DFT results

a free-standing (011) slab of monoclinic (P21/c) HfO₂ with 8 cation layers (with 3 × (O added as a peroxide) on each face per 37 Å² cell) was studied in r2SCAN+rVV10 (remark: not checked against measurements; rough), where its energy of an S = 1 state with respect to the S = 0 state equals 3.3 eV.

a free-standing (110) slab of monoclinic (P21/c) ZrO₂ with 8 cation layers (with 3 × (O added as a peroxide) on each face per 39 Å² cell) was studied in r2SCAN+rVV10 (remark: not checked against measurements; rough), where its energy of an S = 1 state with respect to the S = 0 state equals 3.3 eV.

Within r2SCAN+rVV10, a freestanding AlN thin film with (0001) orientation and 6 cation layers derived from the wurtzite structure (P63mc) (2×2 cell, with 1 × (N³⁻ added on the positive face and N³⁻ taken off on the negative face) per 33 Å² cell) (remark: not checked against measurements; unsure, as the film's gap is nearly or fully closed in r2SCAN+rVV10; rough) is found to have an energy of an S = 1 state with respect to the S = 0 state of 0.8 eV.

an isolated slab of 6 cation layers cleaved from bulk α-Al₂O₃ (corundum, R3̄c) along the (112̄0) plane (indexed on a 4.8 × 4.8 × 13.0 Å cell, with 1 × (O added as a peroxide) on each face per 36 Å² cell) was studied in r2SCAN+rVV10 (remark: not checked against measurements; rough), where its energy of an S = 1 state with respect to the S = 0 state equals 3.4 eV.

Within r2SCAN+rVV10, a free-standing (111) slab of monoclinic (P21/c) Hf₀.₅Zr₀.₅O₂ with 5 cation layers (Hf and Zr in alternate planes, with 4 × (O added as a peroxide) on each face per 49 Å² cell) (remark: not checked against measurements; rough) is found to have an energy of an S = 1 state with respect to the S = 0 state of 3.4 eV.

Within r2SCAN+rVV10, a freestanding GaN thin film with (0001) orientation and 5 cation layers derived from the wurtzite structure (P63mc) (bare) (remark: not checked against measurements; unsure, as the film's gap is nearly or fully closed in r2SCAN+rVV10; only metastable; rough) is found to have an energy of an S = 1 state with respect to the S = 0 state of 1.2 eV.

Within r2SCAN+rVV10, a free-standing (10-10) film of 6 cation layers cut from wurtzite (P63mc) ZnO (2×1 cell, with 1 × (O added as a peroxide) on each face per 34 Å² cell) (remark: not checked against measurements; rough) is found to have an energy of an S = 1 state with respect to the S = 0 state of 2.2 eV.

a freestanding 6-cation-layer (001) slab cleaved from bulk C2/m β-Ga₂O₃ (indexed on a 12.2 × 3.0 × 5.8 Å cell, 2×1 cell, with 2 HCl taken up on each face per 37 Å² cell) was studied in r2SCAN+rVV10 (remark: not checked against measurements; rough), where its energy of an S = 1 state with respect to the S = 0 state equals 3.8 eV.